Simulation summary

Compound & Space group & Functional & Remark & Result \\
\hline
RbCd2BO3Cl2 & R32 & r2SCAN+D4 & - & hole effective mass (harmonic mean over directions) 2.179 m0; highest Γ-point phonon frequency of the simulation cell 1249 cm^-1 \\
MgGa2GeN4 & I-42m & WC & - & hole effective mass (harmonic mean over directions) 0.482 m0 \\
Br1 Cl2 O1 Sb1 & C2/m, no. 12 & HSE06+D3(BJ) & doubtful & hole effective mass (harmonic mean over directions) 1.969 m0 \\
Br1 H2 La1 & R-3m, no. 166 & r2SCAN+D3(BJ) & - & hole effective mass (harmonic mean over directions) 0.570 m0 \\
Ga2Se5 & C2/m & rVV10 & - & hole effective mass (harmonic mean over directions) 0.768 m0; Hill shear modulus 14.18 GPa; polycrystalline Young's modulus (Hill) 35.61 GPa; isotropic Poisson ratio (VRH) 0.255 \\
Br1 I2 K1 & P6$_{3}$/mmc, no. 194 & r2SCAN+D3(BJ) & - & hole effective mass (harmonic mean over directions) 1.629 m0 \\
La2 O6 Sc1 Y1 & R3, no. 146 & r2SCAN+D3(BJ) & - & hole effective mass (harmonic mean over directions) 1.538 m0; highest Γ-point phonon frequency of the simulation cell 584.0 cm^-1 \\
As1 B1 Ba1 S4 & C2/m, no. 12 & PBEsol & - & hole effective mass (harmonic mean over directions) 1.264 m0; Hill shear modulus 8.39 GPa; polycrystalline Young's modulus (Hill) 22.65 GPa; isotropic Poisson ratio (VRH) 0.349; longitudinal sound speed in the polycrystalline material 3.259 km s⁻¹ \\
CaMg3H4N4 & P2 & r2SCAN+rVV10 & doubtful & hole effective mass (harmonic mean over directions) 1.690 m0 \\
Al5 As4 In2 P3 & R3m, no. 160 & optB88-vdW & - & hole effective mass (harmonic mean over directions) 0.293 m0 \\
Cd1 Hf1 N2 & I-42d, no. 122 & AM05 & doubtful & hole effective mass (harmonic mean over directions) 1.289 m0 \\
Be1 Cd2 Se4 Zn1 & R3m, no. 160 & PBEsol & - & hole effective mass (harmonic mean over directions) 0.254 m0; Hill shear modulus 20.66 GPa; polycrystalline Young's modulus (Hill) 55.43 GPa; single-crystal elastic constant C11 83.68 GPa; single-crystal elastic constant C12 40.62 GPa \\